Calculated properties

Compound  Space group  Case  Theory  Remark  Magnetization M [Bohr magnetons per atom]  experimental value
stannite Ag₂CoSnS₄  -  (100) plane strained biaxially by +0.8%  PBEsol  -  0.00  -
Co1 Fe1 Mo1 Si1  F4̄3m  -  HSE06  -  0.73  -
hexagonal gadolinium oxysulphide  P3̄m1  -  PBEsol+SOC  -  2.78  -
YMnNiGe2  F222  -  BEEF-vdW  -  0.71  -
Fe2 V1  I4/mmm  -  BLYP  doubtful  1.08  -
Co3 Fe2 Ge1  P3̄m1  -  rSCAN  -  1.83  -
Eu4 S1 Se2 Te1  Cmmm  -  TASK  -  3.50  -
Bi1 F6 Ni1 Rb1  P3  -  r2SCAN+rVV10  doubtful: it relaxed to a cell whose proportions differ from the given one's by over 8%  0.22  -
L21 Co₂FeSi  -  -  PBEsol  -  1.32  saturation moment per atom = 1.5 μB (L2_1 Heusler)
Mn4Pd3Ni  P4/mmm  -  HSE06  -  2.38  -
Ta2FeCoPt4  Cmmm  on the lattice of Ta2FeCoNi4  HSE06  doubtful: it relaxed to a cell whose proportions differ from the given one's by over 8%  0.53  -
C2 Ge2 Mn3 Mo1  P3m1  -  HSE06  doubtful: the cell isn't fully relaxed  1.28  -
CeZrPd2Sb2  P-3m1  -  LDA  not the ground state  0.07  -
Fe1 Mn2 Sn3  Cmmm  -  r²SCAN  -  1.44  -
B2 Ru2 Tb1  I4/mmm  under uniaxial strain of -1.5% in the [110] direction  HSEsol  -  1.23  -
B27 iron monoboride  -  -  OFR2  -  0.71  saturation moment per atom = 0.56 μB (extrapolated to 0 K)
Ti2PdAl3  R-3m  on the lattice of Zr2PdAl3  MS1  -  0.42  -
Ba1 Mn1 O1 S1  P2₁/m  (010) plane strained biaxially by +1%  PBEsol  doubtful: it relaxed to a cell whose proportions differ from the given one's by over 8%  0.00  -
In1 Mn1  P6/mmm  under uniaxial strain of +1% in the [112̄0] direction  r²SCAN  -  1.84  -
nickel thiogallate  C2/m  under uniaxial strain of -1.5% in the [010] direction  optB88-vdW+U  -  0.00  -
CoGa2Se4  I-42m  -1.5% biaxial strain in the (001) plane  PBEsol  -  0.00  -
awaruite (Ni₃Fe)  -  -  AM05  -  1.18  saturation moment per atom = 1.2 μB (Cu3Au type, ordered, approximate)
Pb4ZnCuO6  C2/m  -  HSE06  -  0.08  -
Gd1 O1 Se2 Te1  P4/nmm  -  r²SCAN  -  1.40  -
Co1 Lu1 O1 P1  P4/nmm  +1.5% biaxial strain in (001), no Poisson relaxation  PBEsol  -  0.12  -
F6 Fe1 Rb1  R3̄m  -  HSE06  -  0.38  -
PtPdCoNi  Imma  -  PBEsol+SOC  -  0.86  -
Cd1 Mg2 Nd1  Fm3̄m  -  HSE06  doubtful: the run may have ended in a false, metastable or unconverged electronic or spin state  0.99  -
MnPtNi4  P2/m  -  PBEsol  -  1.00  -
Mo3TeS8  R-3m  -  HSE06  -  0.33  -
Al2 Fe3 Ga1  P4/mmm  (001) plane strained biaxially by -2.4%  PBEsol  -  0.35  -
MnTe2  P-3m1  on the lattice of VTe2  rVV10  -  0.94  -